formula & space group & system & functional & remark & result \\
\hline
Si$_4$C & I4$_1$/amd, no. 141 & - & r2SCAN & - & average DOS within approximately ±0.4 eV of the Fermi level 0.081 states/eV per atom \\
Hf$_2$PdNiSi$_4$ & Pm, no. 6 & neutral Ni on the Pd site, 32-atom supercell & PBEsol & - & average DOS within approximately ±0.4 eV of the Fermi level 0.477 states/eV per atom \\
BaPtGa$_3$ & I4mm, no. 107 & neutral Pt vacancy, 25-atom supercell & MS0 & - & average DOS within approximately ±0.4 eV of the Fermi level 0.460 states/eV per atom \\
BaSbAs$_2$ & C2/m, no. 12 & In replacing Sb, 1/8 substitution & r2SCAN & - & average DOS within approximately ±0.4 eV of the Fermi level 0.172 states/eV per atom \\
LaVNiP$_2$ & I-4m2, no. 119 & - & HSE06 & - & average DOS within approximately ±0.4 eV of the Fermi level 0.205 states/eV per atom; spin polarization around the Fermi energy 67.07 %; largest local magnetic moment (spin contribution) 1.832 μ_B \\
Pd2Al & Pnma & - & LDA & - & average DOS within approximately ±0.4 eV of the Fermi level 0.356 states/eV per atom \\
AlB2-type YB2 & P6/mmm & Cl substituting for B, 1 in 16 & PBEsol & - & average DOS within approximately ±0.4 eV of the Fermi level 0.269 states/eV per atom \\
GaAl$_5$N$_3$As$_3$ & P1, no. 1 & neutral Al vacancy (next to 5 As), 24-atom supercell & SCAN+rVV10 & - & average DOS within approximately ±0.4 eV of the Fermi level 0.197 states/eV per atom \\
PtB & R-3m, no. 166 & Ga replacing B, 1/14 substitution & PBEsol & - & average DOS within approximately ±0.4 eV of the Fermi level 0.257 states/eV per atom \\
Ta$_2$CrB$_6$ & P6/mmm, no. 191 & C replacing B (site 1 of 2), 1/24 substitution & PBEsol & - & average DOS within approximately ±0.4 eV of the Fermi level 0.402 states/eV per atom; spin polarization around the Fermi energy 25.55 %; total spin moment per cell 7.127 μ_B; largest local magnetic moment (spin contribution) 1.707 μ_B \\
Ni$_3$ZnN & Pm-3m, no. 221 & O replacing N, 1/8 substitution & r2SCAN & - & average DOS within approximately ±0.4 eV of the Fermi level 0.661 states/eV per atom \\
Pt$_4$S$_2$Se$_3$Te$_3$ & Pm, no. 6 & neutral Se on the Te site (site 3 of 3), 24-atom supercell & HSE06 & - & average DOS within approximately ±0.4 eV of the Fermi level 0.194 states/eV per atom \\
Sc4InC2S & P-6m2 & Si substituting for In, 1 in 4 & LDA & - & average DOS within approximately ±0.4 eV of the Fermi level 0.364 states/eV per atom \\
beta-MoB2 & R-3m & W substituting for Mo, 1 in 8 & PBEsol & - & average DOS within approximately ±0.4 eV of the Fermi level 0.290 states/eV per atom \\
Sc3Ru2Ni & P4/mmm & Fe substituting for Ni, 1 in 4 & PBEsol+SOC & - & average DOS within approximately ±0.4 eV of the Fermi level 0.677 states/eV per atom; total spin moment per cell 2.242 μ_B; largest local magnetic moment (spin contribution) 2.249 μ_B; largest orbital moment magnitude on any atom 0.118 μ_B \\
Ca$_3$Mg$_2$Au$_3$ & P-31m, no. 162 & neutral Ca on the Au site, 48-atom supercell & OFR2 & - & average DOS within approximately ±0.4 eV of the Fermi level 0.544 states/eV per atom \\
Ta$_3$V$_8$Au & P3m1, no. 156 & neutral Ta vacancy (next to 1 Au, 3 Ta and 12 V), 36-atom supercell & HSE06 & - & average DOS within approximately ±0.4 eV of the Fermi level 0.702 states/eV per atom \\
ordered NiGe$_{0.25}$Si$_{0.75}$ & Cmc2$_1$, no. 36 & Al replacing Si (next to 6 Ni and 2 Si), with 16.7% aluminum & HSE12 & - & average DOS within approximately ±0.4 eV of the Fermi level 0.170 states/eV per atom \\
In3Ga3PSb5 & Pmm2 & neutral P-on-Sb antisite (site 1 of 3), 24-atom cell & r2SCAN & - & average DOS within approximately ±0.4 eV of the Fermi level 0.052 states/eV per atom \\
MoPd2Ge3 & Pmc21 & neutral Mo-on-Ge antisite (next to 2 Ge, 1 Mo and 5 Pd), 24-atom cell & PBEsol & - & average DOS within approximately ±0.4 eV of the Fermi level 0.381 states/eV per atom \\
ordered Mg$_{2.5}$Zn$_{0.5}$Ag$_2$ & P4/mmm, no. 123 & neutral Mg vacancy (site 3 of 3), 40-atom supercell & LDA & - & average DOS within approximately ±0.4 eV of the Fermi level 0.279 states/eV per atom \\
Hf$_4$GaAlN$_2$ & P-6m2, no. 187 & - & r2SCAN & - & average DOS within approximately ±0.4 eV of the Fermi level 0.311 states/eV per atom \\
HfPt$_2$NiSi$_4$ & Pm, no. 6 & - & HSE06 & - & average DOS within approximately ±0.4 eV of the Fermi level 0.253 states/eV per atom \\
Ti$_2$IrNiCu$_2$Al$_2$ & P-4m2, no. 115 & neutral Al on the Ir site, 32-atom supercell & r2SCAN & - & average DOS within approximately ±0.4 eV of the Fermi level 0.460 states/eV per atom \\
NbW$_3$S$_3$Se$_5$ & P3m1, no. 156 & - & LDA & - & average DOS within approximately ±0.4 eV of the Fermi level 0.256 states/eV per atom \\
In4PAs3 & R-3m & neutral In vacancy (next to 6 As), 32-atom cell & PBEsol & - & average DOS within approximately ±0.4 eV of the Fermi level 0.528 states/eV per atom \\
MoVS$_2$Se$_2$ & P-6m2, no. 187 & - & AM05 & - & average DOS within approximately ±0.4 eV of the Fermi level 0.434 states/eV per atom; spin polarization around the Fermi energy -19.05 %; largest local magnetic moment (spin contribution) 0.653 μ_B \\
AlB2-type ZrB$_2$ & P6/mmm, no. 191 & - & LDA & - & average DOS within approximately ±0.4 eV of the Fermi level 0.104 states/eV per atom \\
YbCdGe & P31m, no. 157 & - & r2SCAN & - & average DOS within approximately ±0.4 eV of the Fermi level 0.108 states/eV per atom \\
MoSi2O6 & C2/c & neutral Si-on-Mo antisite, 36-atom cell & PBEsol & - & average DOS within approximately ±0.4 eV of the Fermi level 0.234 states/eV per atom \\
Ta$_2$NbWIr & Fmm2, no. 42 & - & PBEsol & doubtful: it relaxed to a cell whose proportions differ from the given one's by over 8% & average DOS within approximately ±0.4 eV of the Fermi level 0.624 states/eV per atom; energy relative to the composition-weighted average of Ta$_2$W$_2$Ir and Ta$_2$Nb$_2$Ir in their I4/mmm forms -24.54 meV atom⁻¹ \\
Co$_7$ReFe$_8$ & Fd-3m, no. 227 & widely separated impurity pair & SOGGA & - & average DOS within approximately ±0.4 eV of the Fermi level 1.030 states/eV per atom; spin polarization around the Fermi energy -42.16 %; total spin moment per cell 67.99 μ_B; largest local magnetic moment (spin contribution) 2.833 μ_B \\